First-principles data

At the r2SCAN, at 0 K, by one route level, tetragonal zircon BiVO4 (I41/amd) shows a spontaneous polarization of 0.0 μC/cm².
At the r2SCAN+rVV10 level, Hg3I (I41/amd) (treated as non-magnetic) shows a theoretical density of 10.12 g/cc, an atomization energy per atom of 0.97 eV per atom and a DOS at the Fermi level of 0.218 per eV per atom.